PdBi in P63/mmc, (21-30) surface | r2SCAN+rVV10 | work function φ: 4.4 eV
Heusler AlZrCo2, (110) surface plane | r2SCAN | work function φ: 4.1 eV